* hydroxylated rutile SnO2(110), with 4.7 terminal OH and 4.7 bridging OH per nm², ordered monolayer of the silanetriol C12H28O3Si (O-H* + R-Si(OH)3 → O-Si(OH)2R* + H2O, R = dodecyl), coverage 3.11 molecules nm⁻², 2 per surface cell: rev-vdW-DF2 (remark: this kind of calculation missed its lab check; sensitive to the slab's thickness; such changes were mostly too negative; the silanes aren't cross-linked) surface-dipole contribution to the work function change on coating (vacuum-level step, no band bending) 0.22 eV